DFT results

monoclinic Na2AcYTe2S2 [P2/m] / DFT (r2SCAN) (remark: doubtful) / electron effective mass m*: 0.48 m₀
trigonal SrSn2Se3 [P-3m1] / DFT (r2SCAN) / electron effective mass m*: 0.20 m₀